DFT results

| Compound | Space group | System | Functional | Remark | Result | experiment |
|---|---|---|---|---|---|---|
| Ti4Pt12Si15Ge | Cm, monoclinic | - | PBEsol | - | DOS near E_F (about ±0.4 eV) 0.493 states/eV per atom | - |
| Al2PAs | R3m | (11-20) surface, 3.9 Å film | PBE | - | surface energy γ 0.64 J/m² | - |
| monoclinic KO3Cl(010) | - | 8.4 Å film | PBEsol+D3(BJ) | - | surface energy γ 0.41 J/m² | - |
| high-temperature clinoenstatite (MgSiO3) | - | (001) surface plane, 7.4 Å film | HSE06@PBE | - | computed energy band gap 4.93 eV | bulk MgSiO3 (enstatite, Pbca): band gap 8.8 eV (300 K, normal-incidence specular reflectance) |
| Y2AlSnGe2(100) | C2/m, monoclinic | 5.2 Å film | AM05 | - | DOS near E_F (about ±0.2 eV) 0.367 states/eV per atom | - |
| SiO2(110) | C222_1, orthorhombic | 4.3 Å film | PBE+D3(BJ) | - | ionisation energy 8.33 eV | SiO2 (amorphous): ionisation energy 9.4 eV |
| HfZrS4 | P2_1/m, monoclinic | - | vdW-DF | - | hole effective mass (harmonic mean over directions) 0.644 m_0 | - |
| SnSiGe2(11-20) | R3m, rhombohedral | 6.2 Å film, hydrogen-capped | PBE | - | ionisation energy 4.77 eV | - |
| LaY3Se4 | Pm-3m | - | PBE | - | DOS near E_F (about ±0.4 eV) 0.536 states/eV per atom; VRH shear modulus G 28.06 GPa; isotropic Young's modulus in the Voigt–Reuss–Hill (VRH) scheme 75.10 GPa; C11 192.5 GPa; C12 19.89 GPa; C44 10.06 GPa | - |
| TiNb3C2N2 | P3m1, trigonal | Hf_Nb defect (site 5 of 6), 16.7% Hf | r2SCAN | - | a 3.015 angstrom; c-axis lattice parameter 22.60 angstrom; average distance from the dopant site to its 6 nearest neighbors 2.294 angstrom; relative change in volume per atom 1.238 % | - |
| CdZnTe2 | P3m1, trigonal | In_Cd defect (site 2 of 3), 16.7% In | HSEsol | doubtful: the moment doesn't fit the electron count, so bands are partly filled on this k-mesh | computed largest gap near E_F 0.438 eV; computed occupied-unoccupied gap 0.000 eV; net μ_spin per cell 0.556 μB; maximum atom-resolved spin moment 0.143 μB | - |
| W3Ge2Si4(010) | Fmm2, orthorhombic | 20.6 Å film | PBEsol | - | mean nearest-neighbour distance 2.571 angstrom; film thickness (nucleus to nucleus) 18.74 angstrom; closest atom–atom distance 2.470 angstrom | - |
| CdSnP2 chalcopyrite | - | - | PET-OMAD-S (machine-learned potential) | - | E_f -0.09 eV per atom | formation enthalpy -89.8 kJ/mol, or -0.233 eV/atom |
| InTiF4 | P-43m, cubic | Hg_In defect, 1 in 4 | PBEsol | - | net μ_spin per cell 3 μB; maximum atom-resolved spin moment 0.658 μB | - |
| YScAlN3 | P3m1 | Pb substituting for Al, 1 in 4 | PBEsol | - | a 3.218 angstrom; c-axis lattice parameter 7.834 angstrom; average distance from the dopant site to its 6 nearest neighbors 2.285 angstrom; relative change in volume per atom 4.104 % | - |
| LaYO3 | P3m1 | neutral La interstitial, 30-atom cell, from the pure elements | SevenNet-0 (machine-learned potential) | - | E_f 4.62 eV | - |
| BeTe(110) | F-43m, cubic | 9.9 Å film | revPBE | - | CBM depth below vacuum 3.66 eV | - |
| Hf3TiC2N2(110) | P4mm, tetragonal | 11.4 Å film | r2SCAN | - | computed energy band gap 0.00 eV | - |
| ZrTiS4 | P21/m | (010) surface, 7.3 Å film | PET-OMAD-S (machine-learned potential) | - | surface energy γ 0.76 J/m² | - |
| In5GaTe3Se3 | Cm | sheet, 2 layers | PBE0@PBE | - | computed energy band gap 2.21 eV | - |
| LiMgN(101) | P4_2/mmc, tetragonal | 11.5 Å film | PBEsol | - | ionisation energy 3.26 eV | - |
| GaAlN2 | P3m1 | (11-20) surface, 6.3 Å film | HSE06@PBE | - | ionisation energy 6.72 eV | - |
| Au3AgIn | P3m1, trigonal | - | PBE | - | a 4.600 angstrom; c-axis lattice parameter 5.743 angstrom; density ρ 12.84 g cm⁻³; mean nearest-neighbour distance 2.786 angstrom; closest atom–atom distance 2.767 angstrom | - |
| ScBi2SbTe6 | Cm, monoclinic | neutral Bi_Te defect (site 1 of 6), 30-atom cell, from the pure elements | SevenNet-0 (machine-learned potential) | doubtful: it includes the strain energy of another functional's geometry | E_f 0.74 eV | - |
| AlB2P3 | Cmc2_1, orthorhombic | Ge_Al defect, 1 in 12 | PBE | - | a 10.35 angstrom; unit-cell parameter b 5.954 angstrom; c-axis lattice parameter 5.599 angstrom; average distance from the dopant site to its 4 nearest neighbors 2.385 angstrom; relative change in volume per atom -0.072 % | - |
| ScCu3In2O6(010) | C2/m, monoclinic | 9.8 Å film | PBEsol | - | surface energy γ 0.95 J/m² | - |
| CdI2-type FeBr2 | - | isolated sheet, 5 layers | LDA | - | DOS near E_F (about ±0.2 eV) 1.258 states/eV per atom; DOS spin polarization near E_F -100 %; maximum atom-resolved spin moment 3.330 μB | - |
| CrMn2O6 | - | Fe_Cr defect in a sheet, 1 in 4 | PBE | - | workfunction 7.13 eV | - |
| W3Mo2Ru | Amm2, orthorhombic | - | PBE | - | DOS near E_F (about ±0.4 eV) 0.867 states/eV per atom | - |
| GaAlO3 | R32 | - | vdW-DF-cx | - | volume 9.3 A^3/atom | - |
| Pt5InAs | P4/mmm | neutral Pt-on-As antisite, 28-atom cell, from the pure elements | vdW-DF-cx | doubtful: it includes the strain energy of another functional's geometry | E_f 1.93 eV | - |
| CdS(10-10) | P6_3/mmc, hexagonal | 9.9 Å film | PET-OMAD-S+D3(BJ) (machine-learned potential) | - | surface energy γ 0.85 J/m² | - |